crystal  space group  system  method  remark  result
CaZrO₃ perovskite  -  +2% biaxial strain in the (110) film plane, Pnma symmetry, pseudocubic axes a ≤ b, one domain, cell shape and volume fixed, 0 K  LDA  not checked against measurements  min. principal dielectric constant (static) 28.2; principal static dielectric constant ε_2 (ε_1 ≤ ε_2 ≤ ε_3) 29.5; ε_static (largest eigenvalue) 85.1
pristine Cu(111)  -  reaction [C4H9S]* + SiH2I2 → I* + [C4H9S]SiH2I* at a full inhibitor layer of butanethiol (bound by BuSH → C4H9S* + ½ H2; 6.1 per nm²), slab cell with a surface area of 1.48 nm²  r2SCAN+rVV10  not checked against measurements; a higher saddle may lie on the way; an inhibitor lifts off the surface, over an unknown barrier; includes a rearrangement of the surface; the top may be a constrained point on the way into the layer  ΔE_TS (vs. separated reactants) 2.44 eV
the reaction SiFN(CH3)2* → SiN(CH3)2* + F* on Si-terminated NbSi2(10-12)  -  -  r2SCAN+rVV10//rev-vdW-DF2  the same calculation in rev-vdW-DF2 missed its lab check  E_TS − E_IS, with the adsorbed reactant as initial state 1.07 eV
In-Ga-Zn oxide (amorphous, 2:2:1 metal atomic ratio)  -  O atom (of a hydroxyl; neighbours In at 2.24 Å (which has 5 O), In at 2.25 Å (6 O), In at 2.37 Å (6 O); H at 0.993 Å; 0.99 Å from the defect) at interstitial H (charge -1; as a hydroxyl; nearest metals In at 2.6 Å, In at 2.8 Å, In at 2.9 Å, Ga at 3.0 Å and In at 3.1 Å)  LAK ΔSCF on r2SCAN geometries  a learned potential made the glass; the structure isn't a minimum in HSE06; metals trap two of the electrons, and in HSE06 such forms are almost never as stable as charge +1; includes a lasting rearrangement of the glass; without the cell's charged background, about 0.2 eV higher per unit of positive charge  O 1s chemical shift in binding energy, referenced to the average of all O sites in the defect-free film 1.22 eV
Ag_Si substitutional defect at the (112) symmetric [11̄0]-tilt grain boundary in C11b MoSi₂  -  Γ = 1/0.82 atoms/nm²  r2SCAN  not checked against measurements; a lower, rearranged form isn't counted  solute-induced change in the work of separation per solute atom in the Rice-Wang model, lowest-energy site on either fracture surface (negative = embrittling) -0.99 eV; W_sep(segregated) − W_sep(clean), solute at the lowest-energy site on either fracture surface -0.19 J/m^2; surface segregation energy from a substitutional site in bulk MoSi₂, solute at its most stable site on either fracture surface (negative if bound) -1.90 eV
SiCl3N(CH3)2 adsorbed on Si/Ti-terminated C54-TiSi2(131) (axes a < b < c)  -  -  optB88-vdW//rev-vdW-DF2  the same calculation in rev-vdW-DF2 missed its lab check  adsorption energy ΔE_ads (exothermic negative) -1.31 eV; formation energy, gas references CH₄, NH₃, SiH₄, HCl and H₂ -2.53 eV
a-SiO₂ slab with 4.1 surface OH per nm²  -  reaction O-[C4H12NSi]* + Ti(NMe2)4 → O-Ti(NMe2)3* + [C4H12NSi]NMe2 (Ti(NMe2)4 = tetrakis(dimethylamido)titanium) at a full inhibitor layer of bis(dimethylamino)dimethylsilane (bound by SiMe2(NMe2)2 + H* → SiC4H12N* + C2H7N; 2.1 per nm²), less one molecule per cell,, slab cell with a surface area of 1.45 nm²  rev-vdW-DF2//r2SCAN+rVV10  not checked against measurements; a higher saddle may lie on the way; an unconfirmed saddle; one patch of a glass that a learned potential made; the reference layer relaxed to a lower form; the slab has a lower form  ΔE_TS (vs. separated reactants) 0.86 eV; barrier height measured from the adsorbed state 1.51 eV
vanadium on W's site in free-standing monolayer WSSe (Janus 2H)  -  -  r2SCAN+rVV10  such values missed their lab check  (1−/0) defect level above the top of the valence band 0.60 eV; (1−/0) defect level below the bottom of the conduction band 1.25 eV; (0/-1) charge transition level relative to the vacuum level -5.07 eV
gas-phase ligand-exchange reaction AlH(CH₃)₂ + SiH₂I₂ → Al(CH₃)₂I + SiH₃I  -  -  PBE0-D3(BJ)//ωB97X-D3(BJ)  not checked against measurements  enthalpy of reaction at 298 K -82.9 kJ mol⁻¹
InGaZnO₄ with an amorphous structure  -  O atom (bonded to 2 In and 1 Ga; 3.88 Å from the defect) at an O vacancy holding one H (charge +1; as H on metal; the missing O was bonded to 1 Ga and 2 Zn; nearest metals Ga at 1.7 Å, Zn at 2.2 Å, Zn at 2.3 Å, Ga at 3.2 Å and Ga at 3.4 Å)  HSE06 on r2SCAN geometries  such values missed their lab check; a learned potential made the glass  ¹⁷O quadrupole coupling constant (C_Q) -5.11 MHz
bare Ru(0001)  -  reaction SiH3(NiPr2) → SiH3* + NiPr2* (SiH3(NiPr2) = (diisopropylamino)silane) at a full inhibitor layer of butanethiol (bound by BuSH → C4H9S* + ½ H2; 5.7 per nm²), 1.57 nm² cell, gas at 10 Pa  transition-state theory on optB88-vdW//r2SCAN+rVV10  not checked against measurements; from a constrained structure, not a true saddle; the inhibitors move aside, over an unknown barrier; with estimated vibrations  log10(k/s⁻¹) from the adsorbed state at 250 °C -42.1
gaseous CaBr2  -  name: calcium dibromide  binary-encounter-Bethe (BEB) theory on Hartree-Fock orbitals with an ωB97M-V threshold  not checked against measurements  electron-impact total ionization cross section (TICS) at 12 eV 1.20 Å²; electron-impact total ionization cross section (TICS) at 15 eV 3.86 Å²; electron-impact total ionization cross section (TICS) at 20 eV 7.12 Å²; electron-impact total ionization cross section (TICS) at 30 eV 10.4 Å²; electron-impact total ionization cross section (TICS) at 50 eV 12.2 Å²; electron-impact total ionization cross section (TICS) at 70 eV 11.9 Å²
In-Ga-Zn oxide (amorphous, 4:1:1 metal atomic ratio)  -  O atom (neighbours In at 2.11 Å (which has 5 O), In at 2.12 Å (5 O), In at 2.13 Å (6 O), Zn at 2.15 Å (4 O); 2.58 Å from the defect) at an O vacancy holding one H (charge +1; as H on metal; the missing O was bonded to 3 In and 1 Zn; nearest metals Zn at 1.9 Å, In at 2.1 Å, In at 2.2 Å, In at 2.4 Å and In at 3.6 Å)  LAK ΔSCF on r2SCAN geometries  not checked against measurements; a learned potential made the glass; without the cell's charged background, about 0.2 eV higher per unit of positive charge  O 1s chemical shift in binding energy, referenced to the average of all O sites in the defect-free film 0.41 eV
In-Ga-Zn oxide (amorphous, 1:1:2 metal atomic ratio)  -  O atom (neighbours Ga at 1.87 Å (which has 4 O), Zn at 1.99 Å (3 O), Zn at 2.14 Å (4 O), In at 2.17 Å (6 O)), defect-free quenched configuration #2, spectral broadening 1 eV, measured ZnO peak used as the energy calibration standard  r2SCAN with a full core hole  such values missed their lab check; a learned potential made the glass  oxygen K-edge XAS onset (0.25 Mb cross-section threshold) 532.54 eV; absorption-weighted mean photon energy ⟨E⟩ at the O K edge from 528 to 548 eV 538.30 eV; 1st peak energy in O K-XANES (of 2 peaks) 534.2 eV; hν at the 2nd of 2 O K-edge absorption maxima 537.1 eV
shorted capacitor of wurtzite Al0.67Sc0.33N (0001) on Pt(111) and under Ti-ended TiN(111)  -  8 cation planes thick, ordered alloy with zigzag chains of the rarer cation, fcc Pt and rock-salt TiN strained to fit the film, abrupt single-domain model  RPBE on r2SCAN+rVV10 geometries  not checked against measurements; the top electrode is strained by up to 5.6%  polarisation-induced change in mean electron barrier Δφ_n (both interfaces, up state minus down state) 0.29 eV; energy asymmetry between the polar states, E(P_up) − E(P_down) 2.86 J/m^2
4H-SiC  P63mc  Rh on Si's site, in its lowest form at each charge  DD-r2SCAN  not checked against measurements  relaxation volume in charge state +1 with the Fermi level at the valence band maximum 4.2 Å^3; relaxation volume for q = +1, E_F at the CBM 4.7 Å^3; ∂E^f/∂ε_biax, (001) plane, tensile ε > 0, q = +1, E_F = VBM -144 meV/%; strain derivative of the defect formation energy under uniaxial tension along [100], charge state +1, Fermi level at the VBM -57 meV/%